the reaction Cu(dmap)* → Cu* + dmap* on Al/Cu-terminated η2-CuAl(001) (axes b < c < a) (dmap: 1-dimethylamino-2-propoxide) was studied in RPBE//rev-vdW-DF2 (remark: this method puts whole depositions too far uphill), where its reaction energy (each species adsorbed separately) equals 0.25 eV.